First-principles data

- amorphous Al2O3 with 7.2 F per nm², reaction AlCl* + F* + SiCl4(g) → AlCl2* + SiFCl3(g) at a top Al atom (originally bonded to 2 O and 2 F), 1.11 nm² cell: RPBE//r2SCAN+rVV10 (remark: not checked against measurements; a state may be metastable; one patch of a glass that a learned potential made; the surface is metastable, as it has a lower form) ΔE_uptake of the ligand -0.22 eV
- an O vacancy near the interface of amorphous HfO2 on amorphous In3GaZn2O8, 2.8 Å into the amorphous In3GaZn2O8 from interface 2, total charge 0, reaction: the O vacancy + H2 → 2 H on its cations: r2SCAN meta-GGA (remark: one path at one site in one model; not checked against measurements) forward activation energy 0.64 eV, reverse reaction barrier 1.16 eV, reaction energy ΔEr (EFS − EIS) -0.53 eV
- wurtzite-type Al0.67Sc0.33N(0001) capacitor with Ti-terminated TiN(111) electrodes at zero bias, 8 cation planes thick, ordered alloy with zigzag chains of the rarer cation, at +2% biaxial strain, rock-salt TiN strained to fit the film, abrupt single-domain model: RPBE on r2SCAN+rVV10 geometries (remark: not checked against measurements) out-of-plane E-field in the film (negative if depolarizing) 5.7 MV/cm
- GaN (wurtzite), Mg content 16.7% and Si content 16.7% of cation sites, unstressed single-domain crystal, disorder represented by a single Ga32Mg8Si8N48 quasirandom cell: HSE06 hybrid DFT (remark: not checked against measurements) C11 346 GPa, C12 128 GPa, C13 98 GPa, C33 358 GPa, C44 98 GPa
- first transition state in the aqueous oxidation of the Si-Si bond of Si(SiH3)F2-SiH3 (a cluster model of silicon) by H2O2 with HF, 3 further explicit waters, etchant at 1 mol/L, its parts already together, multistep oxidation; at this point: Si-O forms and H transfer: B3LYP-D4/C-PCM Si–Si distance to the leaving group 2.354 angstrom, imaginary frequency (absolute value) 474 cm-1, d(Si–O) of the forming bond 2.011 angstrom, attack angle relative to the bond to the leaving group 89 degrees
- CHC(C)O(a) → CCO(a) + CH(a) on the rhodium (211) surface: optB88-vdW//rev-vdW-DF2 (remark: not checked against measurements) energy of reaction with all species adsorbed separately -0.31 eV
- polar orthorhombic (Pca2_1) HfO2, Ce on 6.25% of cation sites, dopants filling adjacent cation planes in turn, planes normal to the polar phase's c axis, tetragonal-phase-mediated homogeneous ferroelectric switching, Hf30Ce2O64 supercell, zero external stress: DFT (PBEsol) (remark: the same calculation in r2SCAN+rVV10 missed its lab check; real films switch at far lower fields) intrinsic coercive field from the maximum slope of the switching path, forward 15.0 MV/cm, Ec (intrinsic, max. path slope, backward) 15.3 MV/cm
- F_O defect in amorphous InGaZnO4, O site, d(O–Ga) = 1.85, 1.86 Å and d(O–Zn) = 2.11 Å in the pristine structure, EF = E_CBM, chemical potentials from ½F2 and ½O2: HISS (remark: a learned potential made the glass; not checked against measurements; one site in one model; includes a lasting rearrangement of the glass) E_f (q = -1) -1.42 eV
- Ru(0001) with 1 ML of H in fcc hollow sites, bis(ethylcyclopentadienyl)ruthenium adsorbed, surface cell area 1.01 nm²: optB88-vdW//r2SCAN+rVV10 (remark: not checked against measurements) ΔE_ads for the molecularly adsorbed state (negative = stable) -1.09 eV
- native copper oxide modeled as Cu2O(100) with 5.6 bridging OH nm⁻², reaction O-H* + Ru(tmm)(CO)3 → O-Ru(CO)3(tmm·H)* (Ru(tmm)(CO)3 = tricarbonyl(trimethylenemethane)ruthenium) at a full inhibitor layer of aniline (bound by aniline + OH* → C6H6N* + H2O; 4.2 per nm²), less one molecule per cell,, lateral cell area 1.43 nm², under 10 Pa of gas: transition-state theory on optB88-vdW//r2SCAN+rVV10 (remark: not checked against measurements; from a constrained structure, not a true saddle; with estimated vibrations) log k (base 10, k in s⁻¹) for the surface reaction from the adsorbed state at 250 °C -5.4
- 2H-aluminium nitride, carbon in an interstitial position (C(i)), charge 0, spin 1, about Cs symmetry, nucleus: N with 4 Al at 1.86 to 1.90 Å, 2.98 Å from the atom with the most spin, mean of 2 alike: r2SCAN on HSE06 geometries (remark: the ground state is unsure; in a test radical the isotropic part was over 25% off the all-electron value) isotropic hyperfine parameter A_iso of ¹⁴N 5.14 MHz, dipolar hyperfine coupling T of ¹⁴N (A∥ = A_iso + 2T) 0.84 MHz
- amorphous SiO2 surface bearing 4.1 OH groups per nm², butylamine adsorbed, surface cell area 1.45 nm²: r2SCAN+rVV10 (remark: one patch of a glass that a learned potential made; the slab has a lower form) change in the surface-normal dipole moment per cell on adsorption, positive if its positive end is on the vacuum side 0.06 e Å, zero-point energy (ZPE) contribution to the adsorption energy 0.03 eV, harmonic adsorption entropy at 250 °C and 1 bar -193 J/(mol K)
- gas-phase dissociation APTES⁺ → CH3CH2OSi(O)(OCH2CH3)CH2CH2CH2NH2⁺ (rearranged) + C2H5, parent molecule: (3-aminopropyl)triethoxysilane: ωB97M-V//ωB97X-D3(BJ) (remark: not checked against measurements) 0 K dissociation energy 0.10 eV
- bare monoclinic HfO2(001), C atom (bonded to 2 H, C and S) of intact adsorbed EtSH, coverage 0.95 per nm²: PBEsol ΔSCF on r2SCAN+rVV10 geometries (remark: not checked against measurements; the surface is metastable, as it has a lower form; at best metastable, as a reacted form is lower) core-level C 1s binding-energy shift (relative to C bonded to 2 H, C and S in gaseous EtSH) -0.61 eV
- C DB backed by three Si atoms near the interface of SiO2 with the polar faces of 4H-SiC, interface model 3, 0.8 Å into the 4H-SiC from interface 2, the C face, (000-1), of 4H-SiC against SiO2, total charge 0, reaction: C• + H2 → C-H + H: HSE06 + transition-state theory with a kT/h prefactor (remark: one path at one site in one model; this method missed its lab check) log₁₀ of the forward reaction rate (s⁻¹) including zero-point energy at 125 °C 6.8, log₁₀ of the forward reaction rate (s⁻¹) including zero-point energy at 400 °C 9.5, log10(k_reverse [s⁻¹]) at 125 °C, incl. ZPE 6.8, log10(k_reverse [s⁻¹]) at 400 °C, incl. ZPE 9.5
- W(110) (clean surface), reaction Ta(NtBu)(NMe2)3 → Ta(NtBu)(NMe2)2* + NMe2* (Ta(NtBu)(NMe2)3 = (tert-butylimido)tris(dimethylamido)tantalum) at a full inhibitor layer of aniline (bound by aniline → C6H6N* + ½ H2; 2.0 per nm²), less one molecule per cell,, lateral cell area 1.48 nm², under 10 Pa of gas: transition-state theory on rev-vdW-DF2//r2SCAN+rVV10 (remark: not checked against measurements; an unconfirmed saddle; with estimated vibrations) Arrhenius activation energy Ea with the adsorbed state as initial state, T = 250 °C 0.23 eV, log k (base 10, k in s⁻¹) for the surface reaction from the adsorbed state at 250 °C 10.9, base-10 logarithm of the reverse rate coefficient in s⁻¹ at 250 °C 11.5, log10(r_fwd / s⁻¹) per site at 250 °C, reverse reaction neglected 4.1